Calculated properties

Calculations on a 2-atom W cluster on bare GaN(10-10) (lowest form found, unreacted with the surface) with HSE06+D3(BJ)//r²SCAN+rVV10 (remark: the same calculation in r2SCAN+rVV10 missed its lab check; the intact adatom is only metastable; rests on an intact structure that is metastable against reacting with the surface) yield an island binding energy per atom with respect to well-separated adatoms (> 0 if bound) of 0.80 eV and a detachment energy of one atom to an isolated adatom of 1.60 eV.
Calculations on rock-salt BaO with 2 Mg for Ba in 16 formula units (one quasi-random cell, stress-free) with HSE06 on r²SCAN+rVV10 geometries (remark: not checked against measurements) yield a ΔE with respect to 0.875 BaO (rock salt) + 0.125 MgO (rock salt) of 183.7 meV per formula unit.